According to transition-state theory on rev-vdW-DF2//r2SCAN+rVV10 (no better than guessing on published processes), the initial uptake of tetrakis(dimethylamido)titanium with no inhibitor on clean Ru(0001) vs. amorphous HfO2 with 6.7 OH/nm² (precursor supplied at 10 Pa) (remark: this method missed its lab check on sticking probabilities; first steps on ideal surfaces, not a film's selectivity; one patch of a glass that a learned potential made; this approach missed its lab check on selectivity; uptake on Ru(0001) may be too high) has a log10 of the uptake rate on Ru(0001) over that on HfO2 (150 °C) of 0.0, a log10 of the uptake rate on Ru(0001) over that on HfO2 (250 °C) of 0.0 and a log10 of the uptake rate on Ru(0001) over that on HfO2 (350 °C) of 0.2.